The (001) surface plane of perovskite ZnGeO3 (#62) (t_film = 5.0 Å) was studied in GGA-PBEsol, where its calculated E_gap equals 1.6 eV. Within MACE-MPA-0 (machine-learned potential), the (010) surface of ZrIr6Al5 (Cmmm) (6.3 Å film) is found to have a surface energy σ of 2.0 J m-2. Within BEEF-vdW, the (001) surface plane of orthorhombic BaIrIn2 (#63) (t_film = 12.1 Å) is found to have a calculated E_gap of 0.0 eV. Eu substituting for Sr (next to 6 As and 6 Cu) in Sr3Cu2Fe2As4 (P-3m1) (1 in 9) was studied in TASK, where its DOS within ~0.4 eV of EF equals 0.542 states/eV per atom, its spin polarisation of the electronic states near the Fermi level equals 29.98 %, its total spin moment per cell equals 28.14 Bohr magnetons and its maximum spin magnetic moment on a single atom equals 6.514 Bohr magnetons. The (100) surface plane of tetragonal Mg2Zn3Se5 (#119) (t_film = 6.1 Å) was studied in WC, where its IP equals 5.6 eV. Cl substituting for N in BN (F-43m) (1 in 16) was studied in r²SCAN, where its calculated largest energy gap near the Fermi level equals 3.003 eV and its calculated energy gap between occupied and unoccupied states equals 0.000 eV. In the lab, undoped BN (zincblende, F-43m) shows a band gap of 6.4 eV (300 K). Within r²SCAN+rVV10, Au incorporated on the Ru sublattice in tetragonal SrRu2GeAs (#107) (1/10 substitution) is found to have a DOS within ~0.4 eV of EF of 0.367 states/eV per atom. Within PBEsol+DMFT, ZrNbGa (P4/nmm) is found to have a largest lasting magnetic moment of any d shell in the paramagnetic regime of 0.094 Bohr magnetons, a maximum short-time (τ = 0) d-shell moment of 1.737 Bohr magnetons and a quasiparticle mass enhancement 1/Z of 1.056. Neutral interstitial O in monoclinic Li2CrCl4 (#15) (28-atom host supercell) was studied in GGA-PBEsol (remark: not the ground state), where its calculated energy gap between occupied and unoccupied states equals 0.090 eV. Neutral interstitial H in trigonal CsLaPbF6 (#143) (27-atom host supercell) was studied in r²SCAN+rVV10, where its calculated largest energy gap near the Fermi level equals 3.921 eV and its calculated energy gap between occupied and unoccupied states equals 0.944 eV. Se incorporated on the Mo sublattice in rhombohedral MoS2 (1/12 substitution) was studied in HSE06+D3(BJ), where its calculated largest energy gap near the Fermi level equals 0.655 eV and its calculated energy gap between occupied and unoccupied states equals 0.655 eV. Within B3PW91, Si substituting for As in Ca4AsS2Cl (I4/mmm) (1 in 4) (remark: doubtful: the run may have ended in a false, metastable or unconverged electronic or spin state) is found to have a calculated largest energy gap near the Fermi level of 1.212 eV, a calculated energy gap between occupied and unoccupied states of 0.000 eV and a maximum spin magnetic moment on a single atom of 0.224 Bohr magnetons.